When YTiIr2Al [I-4m2] is calculated with SOGGA, the density of electronic states g(E) within roughly 0.2 eV on either side of the Fermi level is 0.738 states/eV per atom.
When the point defect Ga(Al) in Al4Cu2Fe [I4/mmm] (1 in 20) is calculated with HSE06 hybrid DFT, the density of electronic states g(E) within roughly 0.4 eV on either side of the Fermi level is 0.343 states/eV per atom.
When the point defect Pb(Li) in AsFeHLiO5 [P-1] (1 in 4) is calculated with r2SCAN+rVV10 (remark: not the ground state), the theoretical largest gap near EF is 1.131 eV and the theoretical gap between the highest occupied and lowest unoccupied levels is 0.000 eV.
When BNZr2 [Cmcm] is calculated with MACE-MPA-0 (machine-learned potential), the ΔEf is -1.28 eV per atom.
When a (010)-oriented CdSbTl surface [Pnma] (9.9 Å film) is calculated with r2SCAN+SOC, the surface energy is 0.33 J m⁻².
When an ultrathin sheet of ordered GaTe0.5Se0.5 [C2/m] (1 layer) is calculated with r2SCAN+D3(BJ), the cleaving energy is 0.25 J m⁻².
When the point defect Ge(O) in tetragonal rutile O2Sn (12.5% Ge) is calculated with DFT (PBEsol), the spectral reflectance at 589 nm is 21.58 %, the optical constant n at 589 nm is 2.371, the extinction coefficient k at 589 nm is 0.854, the optical constant n at 193 nm is 1.948 and the extinction coefficient k at 193 nm is 1.205.
When Ba3Ga4Si2 [C2/m] is calculated with r2SCAN meta-GGA, the ΔEf is -0.58 eV per atom.
When a (010)-oriented CV3 surface [Pnma] (13.1 Å film) is calculated with r2SCAN meta-GGA, the WF is 4.01 eV.
We ran HSE06 hybrid DFT on a (100)-oriented ordered W0.75Mo0.25 surface [I4/mmm] (4.5 Å film) (remark: doubtful: it includes the strain energy of another functional's geometry) and found that its surface energy is 3.45 J m⁻².
When the (100) surface of TaMo [C2/m] (11.9 Å film) is calculated with r2SCAN meta-GGA (remark: doubtful), the density of electronic states g(E) within roughly 0.2 eV on either side of the Fermi level is 0.698 states/eV per atom.
When a neutral Sr vacancy in SrGaSi [I41md] (30-atom cell) is calculated with r2SCAN meta-GGA, the density of electronic states g(E) within roughly 0.4 eV on either side of the Fermi level is 0.335 states/eV per atom.
We ran SG4 on the point defect Au(Pt) in PtRhSi [F-43m] (1 in 8) and found that its density of electronic states g(E) within roughly 0.4 eV on either side of the Fermi level is 0.306 states/eV per atom.
We ran r2SCAN meta-GGA on a (110)-oriented AsU surface [Pm-3m] (12.2 Å film) and found that its density of electronic states g(E) within roughly 0.2 eV on either side of the Fermi level is 0.716 states/eV per atom, its spin polarization near the Fermi level is 76.00 % and its maximum spin magnetic moment on a single atom is 2.809 Bohr magnetons.
When the point defect Te(Ga) (site 1 of 2) in alpha′-Ga2S3 [Cc] (1 in 24) is calculated with r2SCAN meta-GGA, the total spin moment ms of the cell is 1 Bohr magnetons and the maximum spin magnetic moment on a single atom is 0.248 Bohr magnetons.
When CSc4Sn2 [I4/mmm] is calculated with PET-MAD-S 1.6 (machine-learned potential), the Hill shear modulus is 36.76 GPa, the Young's modulus (Voigt–Reuss–Hill average) is 95.26 GPa, the single-crystal elastic constant C11 is 166.1 GPa, the single-crystal elastic constant C12 is 30.65 GPa, the single-crystal elastic constant C13 is 34.59 GPa and the single-crystal elastic constant C33 is 167.3 GPa.
When AgCrTi2 [P4/mmm] is calculated with r2SCAN meta-GGA, the ΔEf is 0.05 eV per atom.
We ran r2SCAN meta-GGA on Pb substituting for Ti in Ti3Ni4 [R-3] (1 in 12) (remark: doubtful: the cells may differ in a second way, such as a distortion that only some of them made, so their differences needn't come from the stated change) and found that its substitution energy E_sub is 1.25 eV.
We ran DFT (PBEsol) on a (100)-oriented Cu2SiTe3 surface [Imm2] (8.4 Å film) and found that its WF is 4.82 eV.
When the point defect Al(In) (site 2 of 2) in In2Ni6SbSn [P2] (1 in 6) is calculated with rev-vdW-DF2 (remark: doubtful: it includes the strain energy of another functional's geometry), the substitution energy E_sub is -0.49 eV.
We ran DFT (PBEsol) on a (110)-oriented OS2Sb2 surface [Cmc21] (14.8 Å film) and found that its electron affinity χ is 4.07 eV.
Experimentally, SrTe (Fm-3m) has a refractive index of 2.408 (at 589 nm). When rocksalt SrTe [Fm-3m] is calculated with DFT (PBEsol), the mean electronic dielectric constant ε∞ is 6.235, the directionally averaged long-wavelength refractive index is 2.497 and the extraordinary minus ordinary refractive index is 0.000.
We ran HSE06 hybrid DFT on a (100)-oriented CoFe2Ni3 surface [Cmmm] (6.9 Å film) (remark: doubtful) and found that its spin polarization near the Fermi level is -15.99 %.
We ran DFT (PBEsol) on the point defect Li(Ag) in AgGa4Zn7 [P-3m1] (1 in 4) and found that its substitution energy E_sub is -0.40 eV.
When a (10-10)-oriented CoMo2Ni2Si4 surface [P-3m1] (9.8 Å film) is calculated with DFT-LDA, the density of electronic states g(E) within roughly 0.2 eV on either side of the Fermi level is 0.724 states/eV per atom.
We ran PET-MAD-S 1.6 (machine-learned potential) on Al5Rh6Ti [Cmmm] and found that its volume per atom is 13.5 Å3/atom.
When C5Ta2Ti3 [Immm] is calculated with PET-OMat-S (machine-learned potential), the volume per atom is 10.6 Å3/atom.
We ran r2SCAN+rVV10 on an ultrathin sheet of MnS2 [R-3m] (1 layer) and found that its maximum spin magnetic moment on a single atom is 3.103 Bohr magnetons and its orbital magnetic moment of the most magnetic element is 0.003 Bohr magnetons.
We ran N12 on Li14MnCuO9 [P3] and found that its net magnetization is 0.19 μ_B/atom.
When a slab cut parallel to the (100) plane of Ca2CuFeO3S (about 8 Å thick, with Co for the outermost Fe) is calculated with optPBE-vdW, the WF is 4.31 eV.
When S8Se3TeW6 [Cm] is calculated with rev-vdW-DF2, the ΔEf is -0.75 eV per atom.
When I3In2Na [Immm] is calculated with r2SCAN meta-GGA, the electron effective mass is 0.40 m_0.